{"formula": "stannite-type copper zinc tin sulfide", "case": "+0.75% strain applied along the [110] axis", "xc": "HSE", "⟨ε_⊥⟩ [%]": -0.203}